When ordered Zn0.5Hg0.5S (P3m1) (at a pressure of 2 GPa) is calculated with PBEsol, the hole mass (harmonic mean over directions) is 0.191 m_e.
We ran PBEsol on Sr3CaMg4O8 (Pm) and found that its hole mass (harmonic mean over directions) is 1.122 m_e.
We ran PBEsol on In2Ga3P4Sb (Cm) (-2.4% uniaxial strain along [010]) and found that its hole mass (harmonic mean over directions) is 0.118 m_e, its energy relative to the unstrained cell is 4.594 meV/atom and its uniaxial stress, positive in tension is -2.570 GPa.
When Si3TeO8 (C2) (in the unit cell of TeSe3O8) is calculated with r²SCAN (remark: doubtful), the hole mass (harmonic mean over directions) is 2.355 m_e.